DFT results

compound & space group & system & functional & remark & result \\
\hline
4H-SiC & P63mc & O on C's site, 4H polytype, hexagonal (h) C site, charge +2, no free-carrier scattering, averaged over directions & HSE06 (partly with r2SCAN force constants) + T-matrix and Boltzmann transport & the same calculation in r2SCAN missed its lab check on dopants that give free carriers; the defect's scattering is probably a little low & lattice thermal conductivity at 300 K (1e17 defects/cm³) 471 W/(m K); lattice thermal conductivity at 300 K (1e18 defects/cm³) 462 W/(m K); lattice thermal conductivity at 300 K (1e19 defects/cm³) 407 W/(m K); lattice thermal conductivity at 300 K (1e20 defects/cm³) 260 W/(m K); lattice thermal conductivity at 300 K (1e21 defects/cm³) 119 W/(m K) \\
wurtzite aluminum nitride & - & Ni$_\text{i}$, isotropic average, defect density 1e20 cm-3, +2 charge state, 2 unpaired spins, electron-phonon scattering not included & PBEsol (partly with r2SCAN force constants) + T-matrix and Boltzmann transport & the same calculation in r2SCAN missed its lab check on dopants that give free carriers; the defect's scattering is probably a little low; leaves out scattering by the defect's spin or reorientation & lattice thermal conductivity at 300 K (free paths limited by boundaries to 20 nm) 25.9 W/(m K); lattice thermal conductivity at 300 K (free paths limited by boundaries to 100 nm) 51.2 W/(m K); lattice thermal conductivity at 300 K (free paths limited by boundaries to 1000 nm) 86.4 W/(m K) \\
sapphire (alumina) & - & vanadium atom occupying an Al lattice site, defect conc. 1E20/cm3, q = -1, 3 unpaired e⁻, excl. free-carrier scattering & r2SCAN + T-matrix and Boltzmann transport & this method missed its lab check on dopants that give free carriers; the defect's scattering is probably a little low; leaves out scattering by the defect's spin or reorientation & lattice thermal conductivity at 300 K (perpendicular to c) 34.4 W/(m K); lattice thermal conductivity at 300 K (along c) 35.2 W/(m K) \\
cubic diamond (carbon) & - & Te$_\text{C}$, charge state -1, 1 unpaired electron, off-center Te, free-carrier scattering neglected, defect concentration 1×10²⁰ cm⁻³ & r2SCAN + T-matrix and Boltzmann transport & this method missed its lab check on dopants that give free carriers; leaves out scattering by the defect's spin or reorientation & lattice thermal conductivity at 300 K (with only the defect's mass change) 520 W/(m K); lattice thermal conductivity at 300 K (with only the defect's force-constant change) 674 W/(m K) \\
beta-silicon nitride & - & O$_\text{N}$, +1 charged defects on the threefold-axis N site (2c), 1×10^20 per cm³, phonon scattering by free carriers not included, mean over crystal directions & r2SCAN + T-matrix and Boltzmann transport & this method missed its lab check on dopants that give free carriers; the defect's scattering is probably a little low; this method makes the pure crystal's conductivity far too high & lattice thermal conductivity at 300 K (with only the defect's force-constant change) 188 W/(m K) \\